Calculated properties

## a-InGaZnO4 at a low density of 4.75 g/cm³, O atom (bonded to 3 In and 1 Zn; 3.98 Å from the defect) at an O vacancy holding two H (charge +2; as one H on metal and a hydroxyl; the missing O was bonded to 2 In and 1 Ga; nearest metals Ga at 1.7 Å, In at 2.0 Å, In at 2.4 Å, Ga at 3.3 Å and Zn at 3.8 Å)
LAK on r2SCAN geometries results
remark: such values missed their lab check; a learned potential made the glass; the sign means little, as η is near 1
¹⁷O quadrupole coupling constant (C_Q): 0.74 MHz